Calculated properties

When V_Ge× in tetragonal ZrLaGe in I4/mmm (supercell size: 30 atoms, reference: pure elements) is calculated with hybrid DFT (HSE06) (remark: doubtful: it includes the strain energy of another functional's geometry), the formation energy is 3.56 eV.
We ran MACE-MPA-0 (machine-learned potential) on V_Cu× in orthorhombic CuPdMgO4 in Imma (supercell size: 28 atoms, reference: pure elements) and found that its formation energy is 1.66 eV.
When S_Te× in hexagonal VMoS3Te in P-6m2 (supercell size: 36 atoms, reference: pure elements) is calculated with DFT-LDA (remark: doubtful: it includes the strain energy of another functional's geometry), the formation energy is -1.74 eV.
When Zn_Ga× in monoclinic AlGaZn3N4 in Cc (supercell size: 36 atoms, reference: pure elements) is calculated with DFT (PBEsol), the formation energy is 1.97 eV.